First-principles data

DFT (PBEsol) run on SnCu2Ag [P3m1, No. 156] finished: E_form = 0.22 eV per atom
TPSS run on Hf2YKO6 [P4/mmm, No. 123] (remark: doubtful: it includes the strain energy of another functional's geometry) finished: E_form = -3.25 eV per atom
RPBE run on PbNb2O6 [R3] (remark: doubtful: it includes the strain energy of another functional's geometry) finished: E_form = -2.23 eV per atom
PW91 run on VCo3Li2O8 [R-3m, No. 166] (remark: doubtful: it includes the strain energy of another functional's geometry) finished: E_form = -1.64 eV per atom
r2SCAN meta-GGA run on MoTa2N3 [P3, No. 143] finished: E_form = -1.03 eV per atom
PBE+D3(BJ) run on BiCuS2 [Pnma, No. 62] finished: E_form = -0.37 eV per atom [expt.: formation enthalpy = -138.2 kJ/mol (298 K, EMF)]
SevenNet-0 (machine-learned potential) run on Ti2SSe3, sheet finished: E_form = -1.18 eV per atom
DFT (PBE) run on Zn4CoHo [Pmma, No. 51] finished: E_form = -0.24 eV per atom
SevenNet-l3i5 (machine-learned potential) run on Zr2HfGeO8 [Pm, No. 6] finished: E_form = -2.83 eV per atom
DFT (PBE) run on LN-type TiZnO3 (remark: doubtful: it includes the strain energy of another functional's geometry) finished: E_form = -2.33 eV per atom [expt.: TiZnO3 (R-3): formation enthalpy = -309.1 kcal/mol (298 K)]
DFT-LDA run on Ga2Se2Te [R-3m, No. 166] (remark: doubtful: it includes the strain energy of another functional's geometry) finished: E_form = -0.29 eV per atom
DFT (PBE) run on MnMgSe2 [Cm, No. 8] finished: E_form = -0.83 eV per atom
MACE-MPA-0 (machine-learned potential) run on InAuCs2I6 [Pmn2_1, No. 31] finished: E_form = -0.95 eV per atom
DFT (PBE) run on Pb2Rh3Se2 [R-3m, No. 166] finished: E_form = -0.21 eV per atom
DFT (PBE) run on GeBi2Se2Te2 [I-4m2, No. 119] finished: E_form = -0.12 eV per atom
vdW-DF-C09 run on TlLuTe2 [I4/mcm, No. 140] (remark: doubtful: it includes the strain energy of another functional's geometry) finished: E_form = -0.80 eV per atom
MACE-MPA-0 (machine-learned potential) run on ZnIn2GeO6 [P-6m2] finished: E_form = -1.58 eV per atom
DFT (PBE) run on MgSnCd2Se4 [Pmm2, No. 25] finished: E_form = -0.63 eV per atom
r2SCAN meta-GGA run on Ni4AlLiSe8 [F-43m, No. 216] finished: E_form = -0.48 eV per atom
MACE-MPA-0 (machine-learned potential) run on NiCo3Si8 [Pm-3m, No. 221] finished: E_form = -0.47 eV per atom
DFT-LDA run on Sn2AuAg2Cu [P-3m1, No. 164] (remark: doubtful: it includes the strain energy of another functional's geometry) finished: E_form = 0.14 eV per atom
DFT (PBE) run on Mo2Ta [P-3m1, No. 164] (remark: doubtful: it includes the strain energy of another functional's geometry) finished: E_form = -0.10 eV per atom
PET-OMat-S (machine-learned potential) run on Al2InSc2N5 [R-3m, No. 166], R-3m order with 25% unlike pairs finished: E_form = -1.14 eV per atom
DFT-LDA run on NbTaMoC3 [I4mm, No. 107] finished: E_form = -0.43 eV per atom
DFT (PBE) run on In3Ga3N4As2 [Cm, No. 8] finished: E_form = -0.05 eV per atom
DFT (PBEsol) run on 4H-SiC [P6_3mc, No. 186], started as P63mc (form 2) finished: E_form = -0.27 eV per atom [expt.: formation enthalpy = -66.6 kJ/mol (4H)]
SCAN run on ZnMgTe2 [P-4m2, No. 115] finished: E_form = -0.71 eV per atom
PET-MAD-S 1.6 (machine-learned potential) run on Cu2TiHfGe2 [Cmcm, No. 63] finished: E_form = -0.51 eV per atom
PET-OMat-S (machine-learned potential) run on NiPtAgAl [F-43m] finished: E_form = -0.34 eV per atom
DFT (PBE) run on TaZrC2 [R3m, No. 160] finished: E_form = -0.24 eV per atom
PBE+D4 run on AlGaIn2O6 [P-6m2, No. 187] finished: E_form = -2.10 eV per atom
DFT (PBEsol) run on ZrHfO4 [Pmmm, No. 47] finished: E_form = -3.56 eV per atom